DFT results

formula	space group	system	theory	remark	⁹¹Zr Fermi contact term A_iso [MHz]
monoclinic ZrO2	P21/c	C on O's site next to Sr on Zr's site, charge +1, spin 1/2, on the O site with 3 Zr at a mean 2.09 Å, about C1 symmetry, nucleus: Zr with 6 O at 2.00 to 2.30 Å and 1 C at 2.43 Å, 2.43 Å from the atom with the most spin	PBEsol on HSE06 geometries	this charge is never the stable one; the isotropic part is numerically unsure by about 3 MHz; the isotropic part lacks core polarization	-25.5